First-principles data

We ran r2SCAN on IrCoCr2 (space group I4/mmm) and found that its states at the Fermi level per eV per atom of its element (Cr 3d) is 0.84, its states at the Fermi level per eV per atom of its element (Co 3d) is 0.99 and its states at the Fermi level per eV per atom of its element (Ir 5d) is 0.70. When RuAs3 (space group P-1) is calculated with r2SCAN, the distance to the next valence band is 0.07 eV. When RhLiKCl6 (space group P312) is calculated with r2SCAN+rVV10, the volume is 25.6 Å³ per atom. When SnCu5As (space group P4/mmm) is calculated with r2SCAN, the elastic constant (C11) is 164 GPa, the elastic constant (C12) is 80.2 GPa, the elastic constant (C13) is 108 GPa, the elastic constant (C33) is 140 GPa, the elastic constant (C44) is 45.3 GPa and the elastic constant (C66) is 24.2 GPa. We ran r2SCAN+rVV10 on C6Br2F4 (space group P2_1/c) and found that its nearest neighbours (C–F) is 1.33 Å, its nearest neighbours (C–C) is 1.39 Å and its nearest neighbours (C–Br) is 1.87 Å. When Na3FeS3O12 (space group R-3) is calculated with r2SCAN+U, the electron density of states mass is 25 m_e, the effective density of conduction states at 300 K is 3.2e+21 per cm³, the distance to the next conduction band of its spin is 0.00 eV, the distance to the conduction bottom of the other spin is 0.44 eV, the hole density of states mass is 17 m_e and the effective density of valence states at 300 K is 1.8e+21 per cm³. When Pb8CdB6O18 (space group R-3) is calculated with r2SCAN + spin-orbit coupling, the valence spin splitting is 0.00 meV, the valence spin splitting coefficient α is 0.00 eV Å, the conduction spin splitting is 0.00 meV and the conduction spin splitting coefficient α is 0.00 eV Å. We ran r2SCAN on AuSbOSe (space group P2_1) and found that its electron mass (along b) is 0.91 m_e, its electron mass (at 9° from the normal to the ab plane) is 1.4 m_e and its electron mass (at 9° from a) is 3.7 m_e. We ran HSE06 on CuMn2P2O8 (space group P-1) and found that its calculated band gap is 2.75 eV. When ScCmGe2O7 (space group C2) is calculated with r2SCAN, the nearest neighbours (Ge–O) is 1.74 Å, the nearest neighbours (Sc–O) is 2.07 Å and the nearest neighbours (Cm–O) is 2.30 Å. We ran r2SCAN+rVV10 on OsNaCsCl6 (space group C2) and found that its energy above hull is 81 meV/atom, its cohesive energy is 3.41 eV/atom, its density is 3.22 g/cm³ and its formation energy with spin-orbit coupling is -1.378 eV/atom. We ran r2SCAN+rVV10 on CaH3SBr3 (space group Cm) and found that its electron mass within layers is 1.1 m_e, its electron density of states mass is 1.7 m_e, its effective density of conduction states at 300 K is 5.3e+19 per cm³, its distance to the next conduction band is 0.21 eV, its hole mass is 6.0 m_e and its hole mass within layers is 6.5 m_e. We ran r2SCAN on Ba7B4Se13 (space group C2/c) and found that its r2SCAN gap without the coupling is 2.36 eV. When Pt4PdNi4 (space group I4/mmm) is calculated with r2SCAN, the energy of formation is -0.06 eV per atom. When YMg3Pd12 (space group P4/mmm) is calculated with r2SCAN, the plasma frequency is 4.25 eV, the rms Fermi velocity is 3.79 ×10⁵ m/s, the resistivity times mean free path is 12.9 ×10⁻¹⁶ Ω m², the lowest plasma frequency is 3.58 eV, the highest plasma frequency is 4.55 eV and the resistivity times mean free path along best axis is 11.2 ×10⁻¹⁶ Ω m². We ran r2SCAN on K2(N3)Br (space group P4/mbm) and found that its mean Bader basin volume (K) is 21.0 Å³, its mean Bader basin volume (N) is 14.3 Å³ and its mean Bader basin volume (Br) is 43.5 Å³. We ran r2SCAN+rVV10 on Fr5HBr4 (space group I4/mmm) and found that its nearest neighbours (Fr–H) is 3.35 Å and its nearest neighbours (Fr–Br) is 3.58 Å. We ran HSE06 on C16H18BrNO2 (space group P21) and found that its calculated least direct gap is 5.13 eV and its calculated band gap with spin-orbit coupling is 5.13 eV. We ran HSE06 on UAlBa2O6 (space group Fm-3m) and found that its sizes of the largest moments within atomic spheres (U) is 0.88 μB. When Ga4CuPdY2 (space group Amm2) is calculated with r2SCAN, the unscreened plasma energy of free electrons is 3.36 eV, the least unscreened plasma energy over polarisations is 2.74 eV, the lowest plasmon is 14.06 eV, the plasmonic quality −ε1/ε2 at 633 nm is 0.08, the sunlight absorbed by an opaque piece is 44 % and the daylight through a 10 nm film is 23 %. We ran r2SCAN on Ni9VSi2 (space group P4/mmm) and found that its net moment is 0.02 μB per atom. We ran r2SCAN on Sc4SiAsS2 (space group P2/m) and found that its interband ε2 (3 eV) is 9.0 and its interband ε2 (5 eV) is 6.7. When Cu2O (space group Fd-3m) is calculated with r2SCAN, the mean electron mass is 1.10 electron masses. As measured, Cu2O (Pn-3m) has an electron mass of 0.98 m_e. We ran HSE06 on C8H12Cu2O8P2 (space group P2_1/c) and found that its calculated least direct gap is 3.03 eV.